Calculated properties

PBE predicts that CsCl-type RbBr [Pm-3m] (remark: doubtful: it includes the strain energy of another functional's geometry) has a total energy with respect to the NaCl-type structure of 59.26 meV/atom.